monoclinic ZrO2 [P21/c], F on O's site next to La on Zr's site, charge +1, spin 1/2, on the O site with 3 Zr at a mean 2.09 Å, about C1 symmetry, nucleus: Zr with 7 O at 2.03 to 2.32 Å, 3.95 Å from the atom with the most spin; PBEsol on HSE06 geometries (remark: a lower, rearranged state exists; the isotropic part lacks core polarization); ⁹¹Zr anisotropic hyperfine coupling constant b (A∥ = a + 2b): -4.16 MHz